Simulation summary

tetragonal HgCdTe2(100) [zincblende (110)] on top of cubic AgI(110), fit 2 was studied in HSE06 (remark: not checked against measurements), where its band offset VBM(HgCdTe2) − VBM(AgI) equals 0.56 eV and its band offset CBM(HgCdTe2) − CBM(AgI) equals -1.25 eV.